{"formula": "FeNi₃B₂", "sg": "Fmm2", "xc": "DFT (r2SCAN)", "R(450 nm) [%]": 56, "R(550 nm) [%]": 55, "R(633 nm) [%]": 54, "R(650 nm) [%]": 55}
{"formula": "Ca₄As₂N", "sg": "I4/mmm", "xc": "DFT (r2SCAN)", "R(450 nm) [%]": 21, "R(550 nm) [%]": 13, "R(633 nm) [%]": 7, "R(650 nm) [%]": 6}
{"formula": "TiTaNb₁₄", "sg": "Cmmm", "xc": "DFT (r2SCAN)", "R(450 nm) [%]": 55, "R(550 nm) [%]": 52, "R(633 nm) [%]": 55, "R(650 nm) [%]": 56}
{"formula": "La2Zn5Al3", "sg": "P-4m2", "xc": "DFT (r2SCAN)", "R(450 nm) [%]": 58, "R(550 nm) [%]": 60, "R(633 nm) [%]": 57, "R(650 nm) [%]": 57}
{"formula": "Sr2TiRh4As3", "sg": "P-4m2", "xc": "DFT (r2SCAN)", "R(450 nm) [%]": 46, "R(550 nm) [%]": 48, "R(633 nm) [%]": 48, "R(650 nm) [%]": 49}
{"formula": "Ba₄Mg₃Au", "sg": "P4/mmm", "xc": "DFT (r2SCAN)", "R(450 nm) [%]": 49, "R(550 nm) [%]": 50, "R(633 nm) [%]": 46, "R(650 nm) [%]": 45}
{"formula": "Zr₂WSi₂", "sg": "P4/mbm", "xc": "DFT (r2SCAN)", "R(450 nm) [%]": 47, "R(550 nm) [%]": 50, "R(633 nm) [%]": 51, "R(650 nm) [%]": 52}
{"formula": "Ba2CuGa5", "sg": "Cmcm", "xc": "DFT (r2SCAN)", "R(450 nm) [%]": 52, "R(550 nm) [%]": 51, "R(633 nm) [%]": 54, "R(650 nm) [%]": 54}
{"formula": "half-Heusler MgPdSb", "xc": "DFT (r2SCAN)", "R(450 nm) [%]": 26, "R(550 nm) [%]": 5, "R(633 nm) [%]": 65, "R(650 nm) [%]": 71}
{"formula": "CuIn₂", "sg": "Fddd", "xc": "DFT (r2SCAN)", "R(450 nm) [%]": 81, "R(550 nm) [%]": 82, "R(633 nm) [%]": 82, "R(650 nm) [%]": 82}
{"formula": "ordered Mg₁.₅Zn₃.₅Pd", "sg": "R3̄m", "xc": "DFT (r2SCAN)", "R(450 nm) [%]": 66, "R(550 nm) [%]": 72, "R(633 nm) [%]": 75, "R(650 nm) [%]": 75}
{"formula": "BiSb₄S₈", "sg": "F4̄3m", "xc": "r2SCAN+rVV10", "R(450 nm) [%]": 41, "R(550 nm) [%]": 40, "R(633 nm) [%]": 36, "R(650 nm) [%]": 35}
{"formula": "Ti3VC2As2", "sg": "P3m1", "xc": "DFT (r2SCAN)", "R(450 nm) [%]": 42, "R(550 nm) [%]": 46, "R(633 nm) [%]": 52, "R(650 nm) [%]": 52}
{"formula": "Th₃Au₄", "sg": "R3̄", "xc": "DFT (r2SCAN)", "R(450 nm) [%]": 50, "R(550 nm) [%]": 61, "R(633 nm) [%]": 63, "R(650 nm) [%]": 64}
{"formula": "ZrFeRu₂C", "sg": "P4/mmm", "xc": "DFT (r2SCAN)", "R(450 nm) [%]": 54, "R(550 nm) [%]": 54, "R(633 nm) [%]": 54, "R(650 nm) [%]": 54}
{"formula": "BaZn₃Sb₃", "sg": "P6₃/m", "xc": "r2SCAN+rVV10", "R(450 nm) [%]": 44, "R(550 nm) [%]": 34, "R(633 nm) [%]": 30, "R(650 nm) [%]": 28}
{"formula": "ZrRu₆Al₅", "sg": "Immm", "xc": "DFT (r2SCAN)", "R(450 nm) [%]": 39, "R(550 nm) [%]": 35, "R(633 nm) [%]": 39, "R(650 nm) [%]": 41}
{"formula": "Ba2Ag4Zn3Al", "sg": "P-4m2", "xc": "DFT (r2SCAN)", "R(450 nm) [%]": 71, "R(550 nm) [%]": 74, "R(633 nm) [%]": 70, "R(650 nm) [%]": 69}
{"formula": "Nb3Mn2Ru", "sg": "P4/mmm", "xc": "DFT (r2SCAN)", "R(450 nm) [%]": 60, "R(550 nm) [%]": 62, "R(633 nm) [%]": 61, "R(650 nm) [%]": 60}
{"formula": "ZrNbFe₂", "sg": "Fm3̄m", "xc": "DFT (r2SCAN)", "R(450 nm) [%]": 57, "R(550 nm) [%]": 57, "R(633 nm) [%]": 59, "R(650 nm) [%]": 59}
{"formula": "Hf₂InB", "sg": "P6₃/mmc", "xc": "DFT (r2SCAN)", "R(450 nm) [%]": 39, "R(550 nm) [%]": 44, "R(633 nm) [%]": 44, "R(650 nm) [%]": 45}
{"formula": "Ir₂CuSi", "sg": "Fm3̄m", "xc": "DFT (r2SCAN)", "R(450 nm) [%]": 51, "R(550 nm) [%]": 50, "R(633 nm) [%]": 51, "R(650 nm) [%]": 52}
{"formula": "Mg₂HfPt₉", "sg": "P4/mmm", "xc": "DFT (r2SCAN)", "R(450 nm) [%]": 69, "R(550 nm) [%]": 59, "R(633 nm) [%]": 54, "R(650 nm) [%]": 52}
{"formula": "Co₂ZnSi", "sg": "Fm3̄m", "xc": "DFT (r2SCAN)", "R(450 nm) [%]": 43, "R(550 nm) [%]": 49, "R(633 nm) [%]": 51, "R(650 nm) [%]": 51}
{"formula": "AlB2-type CaGa₂", "xc": "DFT (r2SCAN)", "R(450 nm) [%]": 32, "R(550 nm) [%]": 54, "R(633 nm) [%]": 55, "R(650 nm) [%]": 54}
{"formula": "Nb₃AuN", "sg": "Cmcm", "xc": "DFT (r2SCAN)", "R(450 nm) [%]": 55, "R(550 nm) [%]": 56, "R(633 nm) [%]": 56, "R(650 nm) [%]": 57}
{"formula": "BiAlAsO6", "sg": "P-31c", "xc": "DFT (r2SCAN)", "R(450 nm) [%]": 25, "R(550 nm) [%]": 20, "R(633 nm) [%]": 13, "R(650 nm) [%]": 12}
{"formula": "PtAu₃In₂", "sg": "C2/m", "xc": "DFT (r2SCAN)", "R(450 nm) [%]": 62, "R(550 nm) [%]": 70, "R(633 nm) [%]": 77, "R(650 nm) [%]": 77}
{"formula": "Ti₅IrZn₄", "sg": "P4/mmm", "xc": "DFT (r2SCAN)", "R(450 nm) [%]": 49, "R(550 nm) [%]": 52, "R(633 nm) [%]": 57, "R(650 nm) [%]": 57}
{"formula": "MgAg6Al6", "sg": "P6/mmm", "xc": "DFT (r2SCAN)", "R(450 nm) [%]": 72, "R(550 nm) [%]": 72, "R(633 nm) [%]": 69, "R(650 nm) [%]": 68}
{"formula": "Sr₃Pd₄Ga₂", "sg": "C2/m", "xc": "DFT (r2SCAN)", "R(450 nm) [%]": 45, "R(550 nm) [%]": 54, "R(633 nm) [%]": 62, "R(650 nm) [%]": 64}
{"formula": "ScNi₂Zn₄", "sg": "I4/mmm", "xc": "DFT (r2SCAN)", "R(450 nm) [%]": 52, "R(550 nm) [%]": 47, "R(633 nm) [%]": 54, "R(650 nm) [%]": 55}